Computed values

1. YAuOSe (Cmme): DFT (PBEsol) (remark: without LO-TO splitting) maximum zone-center phonon frequency (no LO-TO splitting) 492 cm⁻¹